DFT results

We ran optB88-vdW on MoS$_{10}$Sn$_4$ (P-3m1, trigonal) (remark: doubtful: the average over energy may be far from the value at the Fermi level itself, and can even change the other way) and found that its electronic DOS in a window of about ±0.4 eV centered on the Fermi energy is 0.233 states/eV per atom.
When O$_{13}$Ta$_6$ (C2/m, monoclinic) is calculated with rSCAN, the electronic DOS in a window of about ±0.4 eV centered on the Fermi energy is 0.262 states/eV per atom.
We ran PBE on VNb2N3 (P-62m) and found that its electronic DOS in a window of about ±0.4 eV centered on the Fermi energy is 0.301 states/eV per atom.
When FeGeSn (Ima2, orthorhombic) (no spin) is calculated with PBE+D2 (remark: doubtful), the electronic DOS in a window of about ±0.4 eV centered on the Fermi energy is 1.019 states/eV per atom.
When CNZr$_2$ (Fmmm, orthorhombic) is calculated with LDA, the electronic DOS in a window of about ±0.4 eV centered on the Fermi energy is 0.236 states/eV per atom.
We ran revPBE on Al$_2$MoN$_4$W (P3m1, trigonal) and found that its electronic DOS in a window of about ±0.4 eV centered on the Fermi energy is 0.587 states/eV per atom.
We ran PBE on Tl2201 (Cmce, orthorhombic) (-1.6% biaxial strain in the (001) plane) and found that its electronic DOS in a window of about ±0.4 eV centered on the Fermi energy is 0.140 states/eV per atom and its energy difference ΔE with respect to the unstrained lattice is 4.090 meV per atom.
When Ga2NP (P3m1) is calculated with PBE+D3(BJ), the electronic DOS in a window of about ±0.4 eV centered on the Fermi energy is 0.221 states/eV per atom.
We ran r2SCAN on TaB2 (P63/mmc) and found that its electronic DOS in a window of about ±0.4 eV centered on the Fermi energy is 0.086 states/eV per atom.
When TiCo2NiSi2 (Pmc21) (-1.5% uniaxial strain along [100]) is calculated with PBE, the electronic DOS in a window of about ±0.4 eV centered on the Fermi energy is 0.669 states/eV per atom.
We ran rSCAN on NbWAl10 (R-3) (+1% uniaxial strain along [0001]) and found that its electronic DOS in a window of about ±0.4 eV centered on the Fermi energy is 0.203 states/eV per atom.
We ran LDA on Hf$_2$MoSi$_8$W (Cmm2, orthorhombic) and found that its electronic DOS in a window of about ±0.4 eV centered on the Fermi energy is 0.373 states/eV per atom.